Computed values

| compound | case | functional | r_Hf–N (bond cleaved in the reaction) [Å] | Mayer bond order of the reaction's scissile Hf–N bond | r_Si–H (bond cleaved in the reaction) [Å] | Mayer bond order of the reaction's scissile Si–H bond | Hf–H separation for the bond created by the reaction [Å] | Mayer bond order of the Hf–H bond formed in the reaction |
|---|---|---|---|---|---|---|---|---|
| product complex of the gas-phase ligand exchange Hf(N(CH3)2)3Cp + Si2H6 → HfH(N(CH3)2)2Cp + CH3N(CH3)SiH2SiH3 | spin singlet | ωB97X-D3(BJ) | 2.31 | 0.40 | 1.87 | 0.30 | 1.98 | 0.58 |